{"compound": "PtRuTiHfSb2", "space_group": "Cc", "system": "uniaxial strain ∥ [010]: +2.4%, transverse dimensions constant", "method": "GGA-PBEsol", "remark": "doubtful", "average electronic part of the relative permittivity": 18.87, "static refractive index n(0) averaged over directions": 4.344}
{"compound": "InAlSi2O7", "space_group": "C2", "method": "GGA-PBEsol", "average electronic part of the relative permittivity": 3.384, "static refractive index n(0) averaged over directions": 1.839}
{"compound": "Sr3SSe2", "space_group": "P-3m1", "method": "GGA-PBEsol", "average electronic part of the relative permittivity": 5.223, "static refractive index n(0) averaged over directions": 2.285, "birefringence (n_e − n_o)": -0.003}
{"compound": "InGaY2N4 (indium gallium yttrium nitride)", "space_group": "R3m", "system": "uniaxial strain ∥ [11-20]: +1.2%", "method": "r²SCAN", "remark": "doubtful", "average electronic part of the relative permittivity": 6.876, "static refractive index n(0) averaged over directions": 2.622}
{"compound": "RbLiTl2BrCl3", "space_group": "Pm", "method": "r²SCAN", "average electronic part of the relative permittivity": 3.104, "static refractive index n(0) averaged over directions": 1.762}
{"compound": "Ag3NaSiSe4", "space_group": "P-43m", "method": "GGA-PBEsol", "remark": "doubtful", "average electronic part of the relative permittivity": 5.746, "static refractive index n(0) averaged over directions": 2.397}
{"compound": "Rb4HCl3", "space_group": "Cmmm", "system": "8 GPa", "method": "r²SCAN+D3(BJ)-ATM", "average electronic part of the relative permittivity": 2.624, "static refractive index n(0) averaged over directions": 1.620}
{"compound": "Li2CuGaF6", "space_group": "C2/m", "method": "r²SCAN", "average electronic part of the relative permittivity": 2.271, "static refractive index n(0) averaged over directions": 1.507}